Calculations on vacancy-mediated Au diffusion in Ti$_3$SiC$_2$ (#194) (substitutional on the Si site, paired with V_Si) with optB86b-vdW on r2SCAN geometries (remark: not checked against measurements) yield a solute-vacancy binding energy (positive if they attract) of -0.02 eV.
Calculations on vacancy-mediated Sc diffusion in vanadium aluminum carbide V$_2$AlC (#194) (substitutional on the Al site, paired with V_Al) with optB86b-vdW on r2SCAN geometries (remark: not checked against measurements) yield a solute-vacancy binding energy (positive if they attract) of 0.00 eV.
With PBEsol on r2SCAN geometries, we obtain for vacancy-mediated K diffusion in niobium nitride Nb$_4$N$_3$ (#139) (substitutional on the Nb site, paired with V_Nb) (remark: not checked against measurements; the host rearranges differently round the pair and the lone vacancy) a solute-vacancy binding energy (positive if they attract) of 0.34 eV.
Calculations on vacancy-mediated Cr diffusion in RuAl intermetallic (#221) (substitutional on the Al site, paired with V_Al) with r²SCAN (remark: not checked against measurements; the vacancy wasn't relaxed in its final electronic state; in the lowest pair an atom of Ru has filled the Al vacancy and left its own site empty) yield a solute-vacancy binding energy (positive if they attract) of 0.05 eV.
With optB86b-vdW on r2SCAN geometries, we obtain for vacancy-mediated Cr diffusion in niobium boride NbB$_2$ (#191) (substitutional on the Nb site, paired with V_Nb) (remark: not checked against measurements) a solute-vacancy binding energy (positive if they attract) of -0.01 eV.
With PBEsol on r2SCAN geometries, we obtain for vacancy-mediated Mo diffusion in nickel silicide Ni$_2$Si (#62) (Ni sublattice, paired with V_Ni, lattice parameters b < a < c) (remark: not checked against measurements) a solute-vacancy binding energy (positive if they attract) of 0.17 eV.
Calculations on vacancy-mediated Rh diffusion in cobalt silicide CoSi$_2$ (#225) (substitutional on the Co site, paired with V_Co) with PBEsol on r2SCAN geometries (remark: not checked against measurements) yield a solute-vacancy binding energy (positive if they attract) of 0.00 eV.
Calculations on vacancy-mediated vanadium diffusion in NbAl$_3$ intermetallic (#139) (substitutional on the Al site, paired with V_Al) with optB86b-vdW on r2SCAN geometries (remark: not checked against measurements) yield a solute-vacancy binding energy (positive if they attract) of 0.36 eV.
Calculations on Ag migration by the vacancy mechanism in RuSi (Pm-3m) (on Ru's site, paired with a vacancy of Ru) with RPBE on r2SCAN geometries (remark: not checked against measurements; may not be converged with the cell's size) yield a solute-vacancy binding energy (positive if they attract) of 0.31 eV.
Calculations on vacancy-mediated Ge diffusion in zirconium boride ZrB$_2$ (#191) (substitutional on the Zr site, paired with V_Zr) with optB86b-vdW on r2SCAN geometries (remark: not checked against measurements; may not be converged with the cell's size) yield a solute-vacancy binding energy (positive if they attract) of 0.58 eV.
Calculations on vacancy-mediated Pd diffusion in rhodium silicide RhSi (#62) (Si sublattice, paired with V_Si, lattice parameters b < a < c) with r²SCAN (remark: not checked against measurements) yield a solute-vacancy binding energy (positive if they attract) of 0.46 eV.
Calculations on vacancy-mediated Zn diffusion in molybdenum carbide Mo$_2$C (#60) (substituting for Mo, with an Mo vacancy partner, cell setting a < c < b) with PBEsol on r2SCAN geometries (remark: not checked against measurements) yield a solute-vacancy binding energy (positive if they attract) of 0.22 eV.
Calculations on Si migration by the vacancy mechanism in V2N (P-31m) (on V's site, paired with a vacancy of V) with PBEsol on r2SCAN geometries (remark: not checked against measurements) yield a solute-vacancy binding energy (positive if they attract) of 0.46 eV.
With PBEsol on r2SCAN geometries, we obtain for vacancy-mediated Hf diffusion in Ni$_2$Al$_3$ intermetallic (#164) (from substitutional Hf on the Ni sublattice plus an Ni vacancy, the most stable pair having Hf on an Al site) (remark: not checked against measurements; may not be converged with the cell's size; the host rearranges differently round the pair and the lone vacancy) a solute-vacancy binding energy (positive if they attract) of 1.65 eV.
Calculations on vacancy-mediated Hf diffusion in tantalum nitride TaN (#187) (substitutional on the Ta site, paired with V_Ta) with optB86b-vdW on r2SCAN geometries (remark: not checked against measurements) yield a solute-vacancy binding energy (positive if they attract) of 0.27 eV.
With r²SCAN, we obtain for vacancy-mediated Be diffusion in molybdenum carbide MoC (#187) (substitutional on the C site, paired with V_C) (remark: not checked against measurements) a solute-vacancy binding energy (positive if they attract) of 0.45 eV.
With RPBE on r2SCAN geometries, we obtain for vacancy-mediated Bi diffusion in vanadium nitride VN (#187) (on the V sublattice, in a pair with one V vacancy) (remark: not checked against measurements; a structure wasn't relaxed in its final electronic state) a solute-vacancy binding energy (positive if they attract) of 1.10 eV.
With optB86b-vdW on r2SCAN geometries, we obtain for Co migration by the vacancy mechanism in ScAl (Pm-3m) (on Sc's site, paired with a vacancy of Sc) (remark: not checked against measurements; the whole cell distorts, so it may depend on the cell's size; may not be converged with the cell's size) a solute-vacancy binding energy (positive if they attract) of 0.12 eV.
Calculations on vacancy-mediated Rh diffusion in niobium nitride NbN (#187) (substitutional on the N site, paired with V_N) with optB86b-vdW on r2SCAN geometries (remark: not checked against measurements) yield a solute-vacancy binding energy (positive if they attract) of 0.83 eV.
Calculations on Fe migration by the vacancy mechanism in Ta2N (P-31m) (on Ta's site, paired with a vacancy of Ta) with RPBE on r2SCAN geometries (remark: not checked against measurements) yield a solute-vacancy binding energy (positive if they attract) of 0.28 eV.
Calculations on vacancy-mediated Ni diffusion in RuTi intermetallic (#221) (substitutional on the Ru site, paired with V_Ru) with r²SCAN (remark: not checked against measurements) yield a solute-vacancy binding energy (positive if they attract) of 0.04 eV.
Calculations on vacancy-mediated Os diffusion in titanium carbide TiC (#225) (substitutional on the Ti site, paired with V_Ti) with optB86b-vdW on r2SCAN geometries (remark: not checked against measurements) yield a solute-vacancy binding energy (positive if they attract) of 0.61 eV.
Calculations on vacancy-mediated Y diffusion in TiAl$_3$ intermetallic (#139) (substitutional on the Al site, paired with V_Al) with RPBE on r2SCAN geometries (remark: not checked against measurements) yield a solute-vacancy binding energy (positive if they attract) of 0.48 eV.
With PBEsol on r2SCAN geometries, we obtain for vacancy-mediated Zr diffusion in niobium nitride Nb$_2$N (#162) (substitutional on the Nb site, paired with V_Nb) (remark: not checked against measurements) a solute-vacancy binding energy (positive if they attract) of 0.01 eV.
Calculations on Nb migration by the vacancy mechanism in AuAl2 (Fm-3m) (on Al's site, paired with a vacancy of Al) with r²SCAN (remark: not checked against measurements) yield a solute-vacancy binding energy (positive if they attract) of 0.49 eV.
Calculations on vacancy-mediated Ge diffusion in Mo$_3$Al intermetallic (#223) (from substitutional Ge on the Mo sublattice plus an Mo vacancy, the most stable pair having Ge on an Al site) with r²SCAN (remark: not checked against measurements; the host rearranges differently round the pair and the lone vacancy) yield a solute-vacancy binding energy (positive if they attract) of 1.51 eV.
With RPBE on r2SCAN geometries, we obtain for vacancy-mediated Ir diffusion in titanium nitride TiN (#225) (substitutional on the N site, paired with V_N) (remark: not checked against measurements) a solute-vacancy binding energy (positive if they attract) of 0.06 eV.
With optB86b-vdW on r2SCAN geometries, we obtain for Sb migration by the vacancy mechanism in HfN (Fm-3m) (on Hf's site, paired with a vacancy of Hf) (remark: not checked against measurements) a solute-vacancy binding energy (positive if they attract) of 0.19 eV.
With r²SCAN, we obtain for vacancy-mediated Re diffusion in molybdenum nitride MoN (#62) (replacing molybdenum, paired with a molybdenum vacancy, with b < c < a) (remark: not checked against measurements; the perfect host can distort, which makes this less sure) a solute-vacancy binding energy (positive if they attract) of 0.21 eV.
Calculations on vacancy-mediated Mg diffusion in iridium silicide IrSi (#62) (Si sublattice, paired with V_Si, lattice parameters b < a < c) with RPBE on r2SCAN geometries (remark: not checked against measurements) yield a solute-vacancy binding energy (positive if they attract) of 0.32 eV.